DFT results

When an O atom (of a hydroxyl; neighbours Zn at 1.94 Å (which has 4 O), Zn at 1.97 Å (4 O), Zn at 2.09 Å (4 O); H at 1.015 Å; 1.02 Å from the defect) at interstitial H (charge +1; as a hydroxyl; nearest metals Zn at 2.4 Å, Zn at 2.5 Å, Zn at 2.5 Å, Zn at 2.5 Å and In at 2.6 Å) in amorphous In-Zn-O with In:Zn = 1:3 (broadening width 1 eV, energies corrected to reproduce the experimental peak in ZnO) is calculated with r2SCAN with a full core hole (remark: not checked against measurements; a learned potential made the glass), the peak absorption cross section at the oxygen K edge (1st peak out of 3) is 1.29 Mb, the O K-edge absorption cross section at the 2nd of 3 peaks is 0.91 Mb and the peak absorption cross section σ_peak at the oxygen K edge (3rd peak out of 3) is 0.51 Mb. We ran LAK with a full core hole on r2SCAN geometries on an O atom (neighbours Ga at 1.81 Å (which has 4 O), Ga at 1.81 Å (4 O); 2.89 Å from the defect) at an O vacancy (charge 0; the missing O was bonded to 3 Ga; nearest metals Ga at 1.4 Å, Ga at 1.5 Å, Ga at 2.3 Å, Ga at 3.2 Å and Ga at 3.6 Å) in Ga2O3 in the amorphous phase (broadening width 1 eV, energies corrected to reproduce the experimental peak in ZnO) (remark: not checked against measurements; a learned potential made the glass) and found that its peak absorption cross section at the oxygen K edge (1st peak out of 4) is 1.14 Mb, its O K-edge absorption cross section at the 2nd of 4 peaks is 0.97 Mb, its peak absorption cross section σ_peak at the oxygen K edge (3rd peak out of 4) is 0.35 Mb and its O K-edge XAS peak cross-section (peak 4 of 4) is 0.44 Mb. We ran r2SCAN with a full core hole on an O atom (neighbours Ga at 1.90 Å (which has 4 O), In at 2.11 Å (5 O), In at 2.25 Å (6 O), In at 2.33 Å (6 O)) in amorphous In-Ga-O with In:Ga = 3:1 (defect-free, melt-quenched sample 3, broadened by 1 eV, energy scale aligned to the experimental peak of ZnO) (remark: not checked against measurements; a learned potential made the glass) and found that its peak absorption cross section at the oxygen K edge (1st peak out of 2) is 1.41 Mb and its O K-edge absorption cross section at the 2nd of 2 peaks is 0.82 Mb. We ran LAK with a full core hole on r2SCAN geometries on an O atom (neighbours Ga at 2.03 Å (which has 5 O), In at 2.07 Å (5 O), In at 2.16 Å (5 O)) in non-crystalline In–Ga–Zn oxide with [In]:[Ga]:[Zn] = 4:2:3 (defect-free, melt-quenched sample 2, broadened by 1 eV, energy scale aligned to the experimental peak of ZnO) (remark: not checked against measurements; a learned potential made the glass) and found that its peak absorption cross section at the oxygen K edge (1st peak out of 4) is 0.78 Mb, its O K-edge absorption cross section at the 2nd of 4 peaks is 0.66 Mb, its peak absorption cross section σ_peak at the oxygen K edge (3rd peak out of 4) is 0.62 Mb and its O K-edge XAS peak cross-section (peak 4 of 4) is 0.62 Mb. We ran LAK with a full core hole on r2SCAN geometries on an O atom (neighbours In at 2.07 Å (which has 5 O), In at 2.14 Å (5 O), In at 2.18 Å (5 O), In at 2.33 Å (6 O)) in In2O3 in the amorphous phase (defect-free, melt-quenched sample 4, broadened by 1 eV, energy scale aligned to the experimental peak of ZnO) (remark: not checked against measurements; a learned potential made the glass) and found that its peak absorption cross section at the oxygen K edge (1st peak out of 2) is 0.99 Mb and its O K-edge absorption cross section at the 2nd of 2 peaks is 0.88 Mb. When an O atom (neighbours In at 2.11 Å (which has 6 O), In at 2.17 Å (6 O), In at 2.19 Å (5 O), Zn at 2.23 Å (5 O)) in non-crystalline In–Ga–Zn oxide with [In]:[Ga]:[Zn] = 3:1:2 (defect-free, melt-quenched sample 3, broadened by 1 eV, energy scale aligned to the experimental peak of ZnO) is calculated with r2SCAN with half a core hole (remark: not checked against measurements; a learned potential made the glass), the peak absorption cross section at the oxygen K edge (1st peak out of 4) is 0.92 Mb, the O K-edge absorption cross section at the 2nd of 4 peaks is 0.81 Mb, the peak absorption cross section σ_peak at the oxygen K edge (3rd peak out of 4) is 0.93 Mb and the O K-edge XAS peak cross-section (peak 4 of 4) is 1.08 Mb. When an O atom (neighbours In at 2.10 Å (which has 5 O), In at 2.19 Å (6 O), In at 2.27 Å (6 O), In at 2.33 Å (6 O)) in non-crystalline In–Ga–Zn oxide with [In]:[Ga]:[Zn] = 4:1:1 (defect-free, melt-quenched sample 2, broadened by 1 eV, energy scale aligned to the experimental peak of ZnO) is calculated with LAK with a full core hole on r2SCAN geometries (remark: not checked against measurements; a learned potential made the glass), the peak absorption cross section at the oxygen K edge (1st peak out of 2) is 1.10 Mb and the O K-edge absorption cross section at the 2nd of 2 peaks is 0.68 Mb. We ran LAK with a full core hole on r2SCAN geometries on an O atom (neighbours Ga at 1.88 Å (which has 4 O), In at 2.14 Å (6 O), In at 2.22 Å (5 O), In at 2.24 Å (6 O)) in non-crystalline In–Ga–Zn oxide with [In]:[Ga]:[Zn] = 10:1:1 (defect-free, melt-quenched sample 1, broadened by 1 eV, energy scale aligned to the experimental peak of ZnO) (remark: not checked against measurements; a learned potential made the glass) and found that its peak absorption cross section at the oxygen K edge (1st peak out of 2) is 1.17 Mb and its O K-edge absorption cross section at the 2nd of 2 peaks is 0.80 Mb.